MgZn3Te4 in P-43m; r²SCAN+rVV10; formation energy: -0.6 eV atom⁻¹
SrPdGa3 in Cmcm; r²SCAN+rVV10; formation energy: -0.7 eV atom⁻¹
Ba3MgTa2O9 in P-3m1; DFT-HSE06; formation energy: -3.1 eV atom⁻¹
V4Al5 in Fmmm; DFT-r2SCAN; formation energy: -0.3 eV atom⁻¹
Bi2MnSe4 in R-3m; r²SCAN+rVV10; formation energy: -0.6 eV atom⁻¹
Zr3Ti2Ge3 in P63/mcm; DFT-r2SCAN; formation energy: -0.9 eV atom⁻¹
Gd2SnI2 in P-3m1; r²SCAN+rVV10; formation energy: -1.3 eV atom⁻¹
Na2Ni3O5 in P-1; r²SCAN+U+rVV10; formation energy: -1.3 eV atom⁻¹